[HSE06] C on Si's site with added H near the interface of nitrided SiO2 on 4H-SiC(11-20), site 2.3 Å into 4H-SiC from slab interface 1 (remark: one site in one model; the passivant doesn't stay bonded at the defect; not checked against measurements): binding energy (positive if bound) relative to a free H atom (charge +1 before and after) = 4.38 eV, binding energy (positive if bound) relative to a free H atom (charge 0 before and after) = 2.37 eV, binding energy (positive if bound) relative to a free H atom (Fermi level at the VBM of 4H-SiC) = 4.08 eV, binding energy (positive if bound) relative to a free H atom (Fermi level at mid-gap of 4H-SiC) = 2.51 eV
[HSE06] an O vacancy with added H near the interface of Al2O3 on In0.5Ga0.5As(110), 0.3 Å into the amorphous Al2O3 from interface 1, the upper (110) face of In0.5Ga0.5As against Al2O3 (remark: one site in one model; includes a wider rearrangement of the stack; the passivant doesn't stay bonded at the defect; its depth differs with its charge; not checked against measurements): binding energy (positive if bound) relative to a free H atom (Fermi level at the VBM of In0.5Ga0.5As) = 2.94 eV, binding energy (positive if bound) relative to a free H atom (Fermi level at mid-gap of In0.5Ga0.5As) = 2.68 eV, binding energy (positive if bound) relative to a free H atom (Fermi level at the CBM of In0.5Ga0.5As) = 2.42 eV